Computed values

Q: What does HSE06, of the electrons alone, at long wavelengths give for tetragonal In$_{5}$Ta$_{5}$O$_{4}$(CN$_{2}$)F$_{20}$ (P4/nmm, tetragonal)?
A: The refractive index n is 1.660 and the double refraction is 0.331.

Task: estimate the HSE06, on the structure from r2SCAN, of the electrons alone, at long wavelengths result for orthorhombic MnTi$_{2}$O$_{6}$ (Pnnm, orthorhombic).
Answer: refractive index n 2.591 and double refraction 0.249

Q: What does r2SCAN, of the electrons alone, at long wavelengths give for Zn3Ru8Te19 (Pmn21)?
A: The refractive index n is 3.946 and the double refraction is 0.336.

Task: estimate the HSE06, of the electrons alone, at long wavelengths result for monoclinic Hf$_{2}$TiNb$_{3}$O$_{9}$N$_{3}$ (P2$_{1}$, monoclinic).
Answer: refractive index n 2.500 and double refraction 0.146

Task: estimate the HSE06, of the electrons alone, at long wavelengths result for cubic Na$_{16}$In$_{4}$GeTe$_{12}$ (I23, cubic).
Answer: refractive index n 2.415 and double refraction 0.000

Task: estimate the HSE06+D3, of the electrons alone, at long wavelengths result for rhombohedral Li$_{2}$Sn$_{2}$Te$_{3}$ (R$\bar{3}$m, rhombohedral).
Answer: refractive index n 3.973 and double refraction 0.771

Q: What does HSE06, on the structure from r2SCAN+U, of the electrons alone, at long wavelengths give for Na2NiTiO4 (P2/c)?
A: The refractive index n is 1.961 and the double refraction is 0.338.

Task: estimate the r2SCAN, of the electrons alone, at long wavelengths result for triclinic KNaSb$_{2}$Se$_{4}$ (P1, triclinic).
Answer: refractive index n 2.547 and double refraction 0.498

Q: What does HSE06, of the electrons alone, at long wavelengths give for triclinic Zr$_{7}$TiNb$_{8}$O$_{24}$N$_{8}$ (P1, triclinic)?
A: The refractive index n is 2.561 and the double refraction is 0.105.

Q: What does r2SCANh, of the electrons alone, at long wavelengths give for HgZn5Si6As12 (I-4)?
A: The refractive index n is 3.274 and the double refraction is 0.009.

Q: What does r2SCAN, of the electrons alone, at long wavelengths give for monoclinic Al$_{2}$O$_{3}$ (Cm, monoclinic)?
A: The refractive index n is 1.684 and the double refraction is 0.036.
Experiment gives Al2O3 (corundum, R-3c) a refractive index of 1.768 (at 589.3 nm, birefringent). Experiment gives Al2O3 (sapphire, R-3c) a size of the birefringence of 0.0079 (single crystal, at 900 nm).

Q: What does HSE06, of the electrons alone, at long wavelengths give for rhombohedral Li$_{3}$Nb$_{5}$O$_{14}$ (R3, rhombohedral)?
A: The refractive index n is 2.141 and the double refraction is 0.078.